First-principles data

With PET-MAD-S 1.6+D3(BJ) (machine-learned potential), we obtain for FrCuS [Cmcm] an enthalpy of formation of -0.84 eV/atom.
With MS2, we obtain for tetragonal ZnTiHf [P4/nmm, no. 129] (remark: doubtful: it includes the strain energy of another functional's geometry) an enthalpy of formation of 0.01 eV/atom.
With r2SCAN, we obtain for rhombohedral Al3Ga4PAs6 [R3m, no. 160] an enthalpy of formation of -0.54 eV/atom.
With optB86b-vdW, we obtain for TaPt [Cmcm] (remark: doubtful: it includes the strain energy of another functional's geometry) an enthalpy of formation of -0.55 eV/atom.
With TPSS, we obtain for rhombohedral ZnK2Cs2Sb2 [R-3m, no. 166] (remark: doubtful: it includes the strain energy of another functional's geometry) an enthalpy of formation of -0.44 eV/atom.
With rVV10, we obtain for monoclinic ordered Zr0.5Ti0.5S3 [Pm, no. 6] an enthalpy of formation of -1.25 eV/atom.
Calculations on rhombohedral Al5As3Bi2 [R3m, no. 160] with HSE06 yield an enthalpy of formation of -0.32 eV/atom.
Calculations on tetragonal Nb2MoCN2 [I4/mmm, no. 139] with r2SCAN yield an enthalpy of formation of -0.74 eV/atom.
With HSE06, we obtain for Ti2Ir3RhSn2 [C222] an enthalpy of formation of -0.85 eV/atom.
Calculations on monoclinic CoSr3O6 [C2/m, no. 12] with r2SCAN yield an enthalpy of formation of -2.09 eV/atom.
With MACE-MPA-0 (machine-learned potential), we obtain for tetragonal ScNdSi [I4/mmm, no. 139] an enthalpy of formation of -0.62 eV/atom.
With HSE06, we obtain for monoclinic CdAg2GeSeTe3 [Cm, no. 8] an enthalpy of formation of -0.30 eV/atom.
Calculations on monoclinic ordered In0.5Ga0.5SbSeTe2 [Pm, no. 6] with LDA (remark: doubtful: it includes the strain energy of another functional's geometry) yield an enthalpy of formation of -0.20 eV/atom.
Calculations on cubic Al7Cu [Fm-3m, no. 225] with PET-OMat-S (machine-learned potential) yield an enthalpy of formation of -0.01 eV/atom.
Calculations on tetragonal SnHgCu2Te4 [I-42m, no. 121] with PBEsol+D3(BJ) (remark: doubtful: it includes the strain energy of another functional's geometry) yield an enthalpy of formation of -0.02 eV/atom.
Calculations on rhombohedral FeGaLa2O6 [R-3, no. 148] with optB86b-vdW (remark: not the ground state; doubtful: it includes the strain energy of another functional's geometry) yield an enthalpy of formation of -2.76 eV/atom.
Calculations on monoclinic LiNa2N9 [C2/m, no. 12] with PBEsol (remark: doubtful) yield an enthalpy of formation of -0.20 eV/atom.
Calculations on Nb3As [Pm-3n] with BEEF-vdW yield an enthalpy of formation of -0.35 eV/atom.
Calculations on trigonal Sn2Ir2Mg [P-3m1, no. 164] with RPA@r2SCAN yield an enthalpy of formation of -0.37 eV/atom.
With r2SCAN+rVV10, we obtain for rhombohedral CoKS2 [R3m, no. 160] an enthalpy of formation of -0.89 eV/atom.
Calculations on tetragonal InHgZnY3 [I4/mmm, no. 139] with LDA (remark: doubtful: it includes the strain energy of another functional's geometry) yield an enthalpy of formation of -0.51 eV/atom.
With vdW-DF2, we obtain for orthorhombic SnNi2Sc2 [Immm, no. 71] an enthalpy of formation of -0.52 eV/atom.
Calculations on WPd6Zn [P4/mmm] with r2SCAN yield an enthalpy of formation of -0.23 eV/atom.
Calculations on trigonal Si3C [P31m, no. 157] with PET-OMAD-S (machine-learned potential) yield an enthalpy of formation of 0.06 eV/atom.
With MACE-MPA-0 (machine-learned potential), we obtain for rhombohedral Sc2AsS [R-3m, no. 166] an enthalpy of formation of -1.64 eV/atom.
With HSE06, we obtain for monoclinic ordered Ca2MgTe2.5S0.5 [C2/m, no. 12] an enthalpy of formation of -1.59 eV/atom.
With WC, we obtain for monoclinic ordered Al0.25Sc0.25In0.5N [P2/m, no. 10] (remark: doubtful: it includes the strain energy of another functional's geometry) an enthalpy of formation of -0.67 eV/atom.
Calculations on monoclinic Ti6CdLi2C3 [Cm, no. 8] with HSE06 yield an enthalpy of formation of -0.54 eV/atom.
With WC, we obtain for tetragonal ordered GeSe0.5Te0.5 [I-42d, no. 122] (remark: doubtful: it includes the strain energy of another functional's geometry) an enthalpy of formation of 0.13 eV/atom.
With HSE06, we obtain for tetragonal W2SO5 [P4mm, no. 99] an enthalpy of formation of -1.76 eV/atom.
Calculations on double perovskite MoMgBa2O6 with r2SCAN yield an enthalpy of formation of -2.94 eV/atom.
With LDA, we obtain for orthorhombic Sc4Sb2AsTe [Cmmm, no. 65] (remark: doubtful: it includes the strain energy of another functional's geometry) an enthalpy of formation of -1.21 eV/atom.